DFT results

crystal  case  functional  remark  activation energy from the adsorbed reactant [eV]
the reaction AlF2* → AlF* + F* on Rh(100)  -  rev-vdW-DF2  this method missed its lab check  0.84
the reaction Si2H6* → 2 SiH3* on Ru(0001) precovered with 1.9 acac per nm²  1.59 nm² cell, acac: acetylacetonate  RPBE//rev-vdW-DF2  an adsorbate has partly split; it may split as it lands; the barrier may be too high, as the path starts above the reactants' lowest state; an earlier saddle may be higher  0.76
loss of one H atom from adsorbed CHCHCC(O)CH2CH2CC to the Ir(100) surface, leaving CCHCC(O)CH2CH2CC* and H*  -  RPBE//rev-vdW-DF2  -  1.08